A 2D sheet of SnPtS2Se2 (uniaxial strain of +2% in the sheet plane, transverse to the shortest primitive vector, no Poisson relaxation) was studied in GLLB-SC, where its electron band mass equals 0.50 m0.

Within GGA-PBEsol, Sc3InN4 (space group R-3m) (+2.4% uniaxial deformation along [0001]) is found to have an electron band mass of 0.40 m0.

Within GGA-PBE, Li3PSeS3 (space group Aem2) (remark: doubtful) is found to have an electron band mass of 1.29 m0.

CaPbTi2O6 (space group Pmm2) (constrained to the SrPbTi2O6 lattice) was studied in GGA-PBE (remark: doubtful), where its electron band mass equals 1.00 m0.

Within DFT-LDA, CdZnCl2Br2 (space group Cm) (+3% (100) biaxial strain) is found to have an electron band mass of 0.29 m0.

Within GGA-PBEsol, SbTiNbO6 (space group P-1) (+0.5% biaxial strain in the (001) plane) (remark: doubtful: the result may have an error that comes from the set-up or the analysis) is found to have an electron band mass of 1.32 m0.

Within GGA-PBEsol, Pb3ZrTi2O9 (space group P4mm) (+3% biaxial strain in the (001) plane, other dimensions held) is found to have an electron band mass of 0.90 m0.

InGa3P4 (space group Pm) was studied in PBE+D3, where its electron band mass equals 0.11 m0.